First-principles data

InGa3N4 [P3m1], -1% uniaxial strain along [0001] / mBJ / effective mass of electrons: 0.21 m_e
ordered Hf$_{0.5}$Zr$_{0.5}$S$_2$, two-dimensional structure, +2.4% uniaxial strain along the shortest lattice vector, other dimensions fixed / LDA (remark: doubtful) / effective mass of electrons: 0.41 m_e
trigonal magnesium zinc oxide (Mg$_2$ZnO$_3$) [P$\bar{3}$m1], +1.6% [0001] uniaxial strain / AM05+U / effective mass of electrons: 0.31 m_e
hexagonal ordered W$_{0.5}$Mo$_{0.5}$SeTe [P$\bar{6}$m2] / GLLB-SC / effective mass of electrons: 0.44 m_e
monoclinic ordered In$_{0.25}$Al$_{0.75}$P$_{0.25}$As$_{0.75}$ [Pm], -1.6% [001] uniaxial strain / PBE+D4 / effective mass of electrons: 0.28 m_e
monoclinic tin chloride (SnCl$_4$) [P2/c], (001) in-plane biaxial strain of +2.4%, no out-of-plane cell relaxation / r2SCAN+D3(BJ) / effective mass of electrons: 0.90 m_e
trigonal ordered WS$_{0.25}$Se$_{1.75}$ [P3m1], (0001) in-plane biaxial strain of -2.4% / GFN1-xTB (tight binding) / effective mass of electrons: 0.53 m_e
orthorhombic AlB$_5$N$_5$P [Amm2] / PBE+D3 / effective mass of electrons: 0.47 m_e